First-principles data

NaTl8 (space group P6/mmm) was studied in r2SCAN meta-GGA, where its highest vibration at Γ, without the longitudinal shift equals 99 cm⁻¹ and its lowest optical vibration equals -11 cm⁻¹.
CuInO4Ti (space group R3m) was studied in r2SCAN meta-GGA, where its highest vibration at Γ, without the longitudinal shift equals 966 cm⁻¹.
Br3Sc (space group R-3) was studied in r2SCAN+rVV10, where its highest vibration at Γ, without the longitudinal shift equals 298 cm⁻¹, its strongest Raman line between 120 and 400 cm⁻¹ equals 171 cm⁻¹, its scattering efficiency of the strongest Raman line between 120 and 400 cm⁻¹ equals 412.6 10⁻⁹ per cm and steradian, its scattering efficiency of all the Raman lines between 120 and 400 cm⁻¹, longitudinal ones aside equals 585.9 10⁻⁹ per cm and steradian and its share of the strongest Raman line between 120 and 400 cm⁻¹ in the spectrum's area equals 49 %.
Within r2SCAN meta-GGA, CaGa2H2 (space group P-3m1) is found to have a highest vibration at Γ, without the longitudinal shift of 1489 cm⁻¹, a lowest optical vibration of 119 cm⁻¹ and a frequency of H in step with its own copies of 1001 cm⁻¹.
AgTe2Tl (space group I-4m2) was studied in r2SCAN meta-GGA, where its highest vibration at Γ, without the longitudinal shift equals 177 cm⁻¹ and its lowest optical vibration equals -41 cm⁻¹.
Within r2SCAN meta-GGA, Li3YBi2 (space group P-3m1) is found to have a highest vibration at Γ, without the longitudinal shift of 370 cm⁻¹, a lowest optical vibration of 69 cm⁻¹ and a root-mean-square frequency of the vibrations of 217 cm⁻¹.
cotunnite (PbCl2) (space group Pnma) was studied in r2SCAN+rVV10, where its highest vibration at Γ, without the longitudinal shift equals 226 cm⁻¹, its strongest Raman line between 120 and 400 cm⁻¹ equals 165 cm⁻¹, its scattering efficiency of the strongest Raman line between 120 and 400 cm⁻¹ equals 473.3 10⁻⁹ per cm and steradian, its scattering efficiency of all the Raman lines between 120 and 400 cm⁻¹, longitudinal ones aside equals 1200.0 10⁻⁹ per cm and steradian and its share of the strongest Raman line between 120 and 400 cm⁻¹ in the spectrum's area equals 34 %.
YNi5 (space group P6/mmm) was studied in r2SCAN meta-GGA, where its highest vibration at Γ, without the longitudinal shift equals 317 cm⁻¹, its lowest optical vibration equals 92 cm⁻¹ and its frequency of Y in step with its own copies equals 136 cm⁻¹.
Within r2SCAN+rVV10, Br6HfRb2 (space group I4/m) is found to have a highest vibration at Γ, without the longitudinal shift of 210 cm⁻¹, a strongest Raman line between 120 and 400 cm⁻¹ of 210 cm⁻¹, a scattering efficiency of the strongest Raman line between 120 and 400 cm⁻¹ of 240.2 10⁻⁹ per cm and steradian, a scattering efficiency of all the Raman lines between 120 and 400 cm⁻¹, longitudinal ones aside of 240.7 10⁻⁹ per cm and steradian and a share of the strongest Raman line between 120 and 400 cm⁻¹ in the area of all above 50 cm⁻¹, longitudinal ones aside of 34 %.
Within r2SCAN+rVV10, Br3CsIn (space group P21/c) is found to have a highest vibration at Γ, without the longitudinal shift of 234 cm⁻¹, a strongest Raman line between 120 and 400 cm⁻¹ of 141 cm⁻¹, a scattering efficiency of the strongest Raman line between 120 and 400 cm⁻¹ of 427.5 10⁻⁹ per cm and steradian, a scattering efficiency of all the Raman lines between 120 and 400 cm⁻¹, longitudinal ones aside of 532.6 10⁻⁹ per cm and steradian and a share of the strongest Raman line between 120 and 400 cm⁻¹ in the spectrum's area of 36 %.
Be2Si2TiV (space group P-3m1) was studied in r2SCAN meta-GGA, where its highest vibration at Γ, without the longitudinal shift equals 718 cm⁻¹, its lowest optical vibration equals 213 cm⁻¹ and its root-mean-square frequency of the vibrations equals 407 cm⁻¹.
Within r2SCAN+rVV10, PbBrF (space group P4/nmm) is found to have a highest vibration at Γ, without the longitudinal shift of 275 cm⁻¹, a strongest Raman line between 120 and 400 cm⁻¹ of 121 cm⁻¹, a scattering efficiency of the strongest Raman line between 120 and 400 cm⁻¹ of 136.4 10⁻⁹ per cm and steradian, a scattering efficiency of all the Raman lines between 120 and 400 cm⁻¹, longitudinal ones aside of 232.5 10⁻⁹ per cm and steradian and a share of the strongest Raman line between 120 and 400 cm⁻¹ in the spectrum's area of 27 %.